First-principles data

formula & space group & functional & remark & E_f [eV per atom] \\
\hline
GaAlSTe2 & Cc & MS2 & doubtful: it includes the strain energy of another functional's geometry & -0.57 \\
tetragonal SrLaGe₄ & I-4m2 & r²SCAN & - & -0.65 \\